DFT results

Within r2SCAN meta-GGA, CaYNi4In2 [Pmm2] is found to have an electrons per atom (filled shells, Y 4d) of 2.2, a band centre from the Fermi level (filled shells, Y 4d) of -2.49 eV, an electrons per atom (filled shells, Ni 3d) of 8.9, a band centre from the Fermi level (filled shells, Ni 3d) of -1.73 eV, an electrons per atom (filled shells, In 5s) of 1.3 and a band centre from the Fermi level (filled shells, In 5s) of -5.99 eV.
CaY4In5 [P4/mmm] was studied in r2SCAN meta-GGA, where its electrons per atom (filled shells, Y 4d) equals 2.1, its band centre from the Fermi level (filled shells, Y 4d) equals -2.09 eV, its electrons per atom (filled shells, In 5s) equals 1.2, its band centre from the Fermi level (filled shells, In 5s) equals -5.83 eV, its electrons per atom (filled shells, In 5p) equals 2.3 and its band centre from the Fermi level (filled shells, In 5p) equals -2.15 eV.
FrTl2In [P21/m] was studied in r2SCAN meta-GGA, where its electrons per atom (filled shells, In 5p) equals 1.8 and its band centre from the Fermi level (filled shells, In 5p) equals -2.86 eV.
monoclinic CeCl8Na2U [P2/m, no. 10] was studied in r²SCAN+U, where its electrons per atom (filled shells, Cl 3p) equals 5.5 and its band centre from the valence band top (filled shells, Cl 3p) equals -3.92 eV.
C10H10FeN12O2 [P21/c] was studied in r²SCAN+rVV10, where its electrons per atom (filled shells, Fe 3d) equals 6.5, its band centre from the valence band top (filled shells, Fe 3d) equals -0.78 eV, its electrons per atom (filled shells, C 2p) equals 2.3, its band centre from the valence band top (filled shells, C 2p) equals -6.30 eV, its electrons per atom (filled shells, O 2p) equals 5.0 and its band centre from the valence band top (filled shells, O 2p) equals -5.93 eV.
Within r2SCAN meta-GGA, CaLa3GaSi3 [Pmm2] is found to have an electrons per atom (filled shells, Ga 4p) of 2.6, a band centre from the Fermi level (filled shells, Ga 4p) of -1.92 eV, an electrons per atom (filled shells, Si 3p) of 2.9 and a band centre from the Fermi level (filled shells, Si 3p) of -2.60 eV.
monoclinic F12PaPu2 [C2/m, no. 12] was studied in r²SCAN+U, where its electrons per atom (filled shells, Pa 6d) equals 1.3, its band centre from the Fermi level (filled shells, Pa 6d) equals -6.76 eV, its electrons per atom (filled shells, Pa 5f) equals 1.2, its band centre from the Fermi level (filled shells, Pa 5f) equals -5.73 eV, its electrons per atom (filled shells, Pu 6d) equals 1.0 and its band centre from the Fermi level (filled shells, Pu 6d) equals -5.95 eV.
Within r2SCAN meta-GGA, Mg14InSn [P4/mmm] is found to have an electrons per atom (filled shells, In 5s) of 1.7, a band centre from the Fermi level (filled shells, In 5s) of -5.71 eV, an electrons per atom (filled shells, In 5p) of 3.7, a band centre from the Fermi level (filled shells, In 5p) of -2.52 eV, an electrons per atom (filled shells, Sn 5s) of 1.8 and a band centre from the Fermi level (filled shells, Sn 5s) of -7.48 eV.
Within r2SCAN meta-GGA, tetragonal MgSc2Y6 [P42/mnm, no. 136] is found to have an electrons per atom (filled shells, Y 4d) of 2.2, a band centre from the Fermi level (filled shells, Y 4d) of -0.94 eV, an electrons per atom (filled shells, Sc 3d) of 1.7 and a band centre from the Fermi level (filled shells, Sc 3d) of -0.78 eV.
Mn2SnF6 [C2/m] was studied in r²SCAN+U, where its electrons per atom (filled shells, Mn 3d) equals 5.1, its band centre from the valence band top (filled shells, Mn 3d) equals -1.94 eV, its electrons per atom (filled shells, Sn 5s) equals 1.9, its band centre from the valence band top (filled shells, Sn 5s) equals -3.68 eV, its electrons per atom (filled shells, Sn 5p) equals 0.7 and its band centre from the valence band top (filled shells, Sn 5p) equals -4.95 eV.
tetragonal Mg8Sc [I4/mmm, no. 139] was studied in r2SCAN meta-GGA, where its electrons per atom (filled shells, Sc 3d) equals 2.4 and its band centre from the Fermi level (filled shells, Sc 3d) equals -1.00 eV.
YSc2ZrN4 [R3m] was studied in r2SCAN meta-GGA, where its electrons per atom (filled shells, N 2p) equals 4.2 and its band centre from the Fermi level (filled shells, N 2p) equals -4.00 eV.
rhombohedral GaLuSe2 [R-3m, no. 166] was studied in r²SCAN+rVV10, where its electrons per atom (filled shells, Lu 5d) equals 1.9, its electrons per atom (filled shells, Lu 4f) equals 14, its band centre from the valence band top (filled shells, Lu 4f) equals -5.88 eV, its electrons per atom (filled shells, Ga 4s) equals 1.9, its band centre from the valence band top (filled shells, Ga 4s) equals -4.64 eV and its electrons per atom (filled shells, Ga 4p) equals 1.0.
monoclinic AuGe3Pt [C2/m, no. 12] was studied in r2SCAN meta-GGA, where its electrons per atom (filled shells, Ge 4p) equals 2.6 and its band centre from the Fermi level (filled shells, Ge 4p) equals -3.52 eV.
trigonal AuNb2S4Sn [P-3m1, no. 164] was studied in r2SCAN meta-GGA, where its electrons per atom (filled shells, Au 5d) equals 9.6, its band centre from the Fermi level (filled shells, Au 5d) equals -3.95 eV, its electrons per atom (filled shells, Sn 5s) equals 1.7, its band centre from the Fermi level (filled shells, Sn 5s) equals -6.59 eV, its electrons per atom (filled shells, Sn 5p) equals 2.1 and its band centre from the Fermi level (filled shells, Sn 5p) equals -3.55 eV.
orthorhombic Cu5Pd6Zn [Cmmm, no. 65] was studied in r2SCAN meta-GGA, where its electrons per atom (filled shells, Pd 4d) equals 9.5, its band centre from the Fermi level (filled shells, Pd 4d) equals -2.57 eV, its electrons per atom (filled shells, Cu 3d) equals 9.8, its band centre from the Fermi level (filled shells, Cu 3d) equals -2.02 eV, its electrons per atom (filled shells, Zn 3d) equals 10 and its band centre from the Fermi level (filled shells, Zn 3d) equals -6.96 eV.